Within DFT-r2SCAN, Y4Ni2Zn3 (space group P2/m) is found to have an absorption of a small sphere in water (400 to 700 nm) of 21 μm²/μm³ and an absorption of a small sphere in water (700 to 1350 nm) of 6.2 μm²/μm³.

Within DFT-r2SCAN, Bi2PuO6 (space group Immm, #71) is found to have a sizes of spin moments (with spin-orbit coupling, Pu) of 2.66 μB, a sizes of spin moments (with spin-orbit coupling, O) of 0.13 μB and a net spin moment (with spin-orbit coupling) of 2.15 μB per formula unit.

Within DFT-r2SCAN, barium hexafluororhodate(IV) (space group R-3m, #166) is found to have an other spins edge below the valence band top of 0.34 eV and an other spins edge above the conduction band bottom of 2.16 eV.

Within DFT-r2SCAN, HfTa2B4 (space group Immm, #71) (remark: metallic, and in good metals electrons carry most of the heat) is found to have a bulk over shear modulus of 1.20, a longitudinal sound speed of 6.79 km/s, a transverse sound speed of 4.26 km/s, a mean sound speed of 4.69 km/s, a Debye temperature of 636 K and a minimum lattice thermal conductivity of 1.8 W/(m K).

C9H15NO4 (space group P-1) was studied in r2SCAN+rVV10, where its hole mass (at 6° from a) equals 6.2 m_e and its hole mass (at 13° from the normal to the ab plane) equals 32 m_e.

AgPd2S4 (space group Fd-3m, #227) was studied in DFT-r2SCAN, where its plasma frequency equals 2.75 eV, its rms Fermi velocity equals 2.73 ×10⁵ m/s and its resistivity times mean free path equals 19.7 ×10⁻¹⁶ Ω m².

Within r2SCAN+rVV10, C14H10N6 (space group P-1) is found to have a mean electron effective mass of 14.00 m_e.

Within r2SCAN shifted to the HSE06 gap, Ba2AsF7 (space group C2/c, #15) is found to have a refractive index at long wavelengths of 1.58, an electronic permittivity of 2.50, a refractive index at 589 nm of 1.60, a birefringence at long wavelengths of 0.049, a birefringence at 589 nm of 0.052 and a Abbe number of 59.

CaCo6P4 (space group P-6m2, #187) was studied in DFT-r2SCAN, where its plasma frequency equals 1.55 eV, its rms Fermi velocity equals 1.70 ×10⁵ m/s, its resistivity times mean free path equals 39.0 ×10⁻¹⁶ Ω m², its lowest plasma frequency equals 1.04 eV, its highest plasma frequency equals 2.24 eV and its resistivity times mean free path along best axis equals 19.9 ×10⁻¹⁶ Ω m².

Within DFT-r2SCAN, Ca3InO (space group P63/mmc) is found to have a plasma frequency of 2.45 eV, a rms Fermi velocity of 4.04 ×10⁵ m/s, a resistivity times mean free path of 35.2 ×10⁻¹⁶ Ω m², a lowest plasma frequency of 1.98 eV, a highest plasma frequency of 3.18 eV and a resistivity times mean free path along best axis of 21.4 ×10⁻¹⁶ Ω m².

Within DFT-r2SCAN, Y5AuGa2 (space group I4/mcm) is found to have a mean Bader basin volume (Y) of 19.6 Å³, a mean Bader basin volume (Au) of 44.9 Å³ and a mean Bader basin volume (Ga) of 31.8 Å³.

C11H11AgN2O3S (space group P-1, #2) was studied in DFT-HSE06, where its calculated least direct gap equals 2.59 eV and its calculated band gap with spin-orbit coupling equals 2.58 eV.

Within DFT-r2SCAN, Cu3Ag (space group C2/m, #12) is found to have a colour CIELAB (L*) of 86, a colour CIELAB (a*) of 3, a colour CIELAB (b*) of 8 and a colour CIELAB (C*) of 9.

CrN (space group P-6m2) was studied in DFT-HSE06, where its calculated band gap equals 0.00 eV.

Within DFT-r2SCAN, BaSr7 (space group Fm-3m, #225) is found to have an electrons per atom (filled shells, Ba 5p) of 6.0 and a band centre from the Fermi level (filled shells, Ba 5p) of -14.60 eV.

ScPt5Al2 (space group I4/mmm, #139) was studied in DFT-r2SCAN, where its interband ε2 (0.5 eV) equals 21, its interband ε2 (0.75 eV) equals 19, its interband ε2 (1 eV) equals 27, its interband ε2 (1.25 eV) equals 28, its interband ε2 (1.5 eV) equals 29 and its interband ε2 (2 eV) equals 21.

Within DFT-r2SCAN, KCu2VS4 (space group Ama2, #40) is found to have a bulk modulus of 26 GPa.

La2Ir5Zn5 (space group Pmmm, #47) was studied in DFT-r2SCAN, where its mean Bader charge (La) equals 1.65 e, its mean Bader charge (Ir) equals -0.90 e and its mean Bader charge (Zn) equals 0.24 e.

ScHf5Zr3 (space group P63/mcm, #193) was studied in DFT-r2SCAN, where its mean Bader charge (Sc) equals 1.34 e, its mean Bader charge (Hf) equals -0.23 e and its mean Bader charge (Zr) equals -0.07 e.

ZrFeCo2 (space group R-3m) was studied in DFT-r2SCAN, where its bulk modulus equals 154 GPa.

Within r2SCAN+rVV10, C12H10I3N2Sb (space group P-1, #2) is found to have a mean electron effective mass of 4.90 m_e.

Within DFT-r2SCAN, HfAuZn (space group P63/mmc) is found to have a reflectance (450 nm) of 49 %, a reflectance (550 nm) of 52 %, a reflectance (633 nm) of 50 % and a reflectance (650 nm) of 50 %.

Within r2SCAN+rVV10, Tl3PaSe4 (space group Cmmm, #65) is found to have a formation energy of -0.94 eV/atom.

BaSrRh2Si2 (space group P4mm, #99) was studied in r2SCAN+rVV10, where its mean Bader basin volume (Ba) equals 35.4 Å³, its mean Bader basin volume (Sr) equals 29.9 Å³, its mean Bader basin volume (Rh) equals 20.1 Å³ and its mean Bader basin volume (Si) equals 25.3 Å³.

YMg2SnN (space group P4/mmm, #123) was studied in DFT-r2SCAN, where its states at Fermi level with spin-orbit coupling equals 0.03 per eV per atom.

SrMg4Ir2 (space group P42/mnm, #136) was studied in DFT-r2SCAN, where its colour CIELAB (L*) equals 80, its colour CIELAB (a*) equals -1, its colour CIELAB (b*) equals 1 and its colour CIELAB (C*) equals 1.

Y8PTe4Se3 (space group R-3m, #166) was studied in r2SCAN+rVV10, where its mean Bader basin volume (Y) equals 16.5 Å³, its mean Bader basin volume (P) equals 31.5 Å³, its mean Bader basin volume (Te) equals 39.9 Å³ and its mean Bader basin volume (Se) equals 31.8 Å³.

KFeCrF6 (space group C2/c) was studied in r2SCAN+U shifted to the HSE06 gap, where its refractive index at 589 nm (nearly perpendicular to the ab plane) equals 1.46, its refractive index at 589 nm (at 3° from a) equals 1.48 and its refractive index at 589 nm (along b) equals 1.48.

Within r2SCAN shifted to the HSE06 gap, elpasolite Cs2NaScF6 (space group Fm-3m, #225) is found to have an onset of direct absorption at 10 per μm of 9.54 eV, a direct absorption at 589 nm of 0.00 per μm and an efficiency of an ideal solar cell 0.5 μm thick by direct absorption of 0.0 %.

C13H13ClN2O2 (space group P21) was studied in r2SCAN+rVV10, where its electron density of states mass equals 6.0 m_e, its effective density of conduction states at 300 K equals 3.7e+20 per cm³, its distance to the next conduction band equals 0.01 eV, its hole mass equals 14 m_e, its hole density of states mass equals 7.9 m_e and its effective density of valence states at 300 K equals 5.5e+20 per cm³.

CsCuAlF6 (space group Imma, #74) was studied in DFT-r2SCAN, where its net magnetic moment equals 0.00 μB/atom.

Tb7FeI12 (space group R-3) was studied in r2SCAN+rVV10, where its net moment without 4f moments equals 1 μB per formula unit and its magnetisation without 4f moments equals 0.016 T.